DFT results

Within PBEsol+D3(BJ)-ATM, Sn incorporated on the Te sublattice in zinc blende magnesium telluride (1 out of 27) is found to have a net spin magnetization integrated over the cell of 2 Bohr magnetons and a maximum atom-resolved spin moment of 0.552 Bohr magnetons.
Within GGA-PBEsol, the neutral Pm vacancy in promethia (P-3m1, No. 164) (30-atom simulation cell) (remark: 4f levels left out; 4f moments left out) is found to have a net spin magnetization integrated over the cell of 2.997 Bohr magnetons and a maximum atom-resolved spin moment of 0.251 Bohr magnetons.
Ag incorporated on the Zn sublattice in rock salt zinc monoxide (Fm-3m, No. 225) (1 out of 16) was studied in vdW-DF2 (remark: doubtful), where its net spin magnetization integrated over the cell equals 0.317 Bohr magnetons and its maximum atom-resolved spin moment equals 0.098 Bohr magnetons.
The neutral K vacancy in RbKMnF6 (F-43m, No. 216) (36-atom simulation cell) was studied in GGA-PBEsol, where its net spin magnetization integrated over the cell equals 11 Bohr magnetons and its maximum atom-resolved spin moment equals 2.279 Bohr magnetons.
Within r²SCAN+rVV10, Mn substituting for Fe in NaFeO2 (Pc) (1 in 8) is found to have a net spin magnetization integrated over the cell of 1 Bohr magnetons and a maximum atom-resolved spin moment of 3.695 Bohr magnetons.
Within rVV10, Ge incorporated on the Ga sublattice (site 4 of 7) in Ga7AlSe5S3 (P3m1, No. 156) (1 out of 21) (remark: doubtful) is found to have a net spin magnetization integrated over the cell of 0.250 Bohr magnetons and a maximum atom-resolved spin moment of 0.041 Bohr magnetons.
Mn incorporated on the Ge sublattice in hexagonal GST147 (1 out of 4) was studied in r²SCAN, where its net spin magnetization integrated over the cell equals 5 Bohr magnetons and its maximum atom-resolved spin moment equals 4.321 Bohr magnetons.
The neutral Ba vacancy (site 3 of 3) in Ba4Bi2O (P21/m, No. 11) (28-atom simulation cell) was studied in GGA-PBEsol (remark: doubtful: the moment doesn't fit the electron count, so bands are partly filled on this k-mesh), where its net spin magnetization integrated over the cell equals 0.637 Bohr magnetons and its maximum atom-resolved spin moment equals 0.116 Bohr magnetons.
Within TASK, Ta incorporated on the Al sublattice in aluminium antimonide (1 out of 27) is found to have a net spin magnetization integrated over the cell of 1.982 Bohr magnetons and a maximum atom-resolved spin moment of 1.473 Bohr magnetons.
Within HLE17, Ir incorporated on the Ag sublattice in monoclinic disilver carbonate (dopant: Ir, 25%) (remark: doubtful: the moment doesn't fit the electron count, so bands are partly filled on this k-mesh) is found to have a net spin magnetization integrated over the cell of 0.594 Bohr magnetons and a maximum atom-resolved spin moment of 0.461 Bohr magnetons.
Zn substituting for Bi in Bi4Si3O12 (I-43d) (1 in 8) was studied in GGA-PBEsol (remark: doubtful: the moment doesn't fit the electron count, so bands are partly filled on this k-mesh), where its net spin magnetization integrated over the cell equals 0.538 Bohr magnetons and its maximum atom-resolved spin moment equals 0.026 Bohr magnetons.
Zn incorporated on the Al sublattice in AgAlSSe (I212121, No. 24) (1 out of 8) was studied in HSE06 (remark: doubtful), where its net spin magnetization integrated over the cell equals 0.990 Bohr magnetons.